Calculated properties

With SevenNet-0 (machine-learned potential), we obtain for AlNb8 (C2/m, No. 12) a lowest optical phonon at the zone centre (negative if imaginary) of 59.75 cm⁻¹.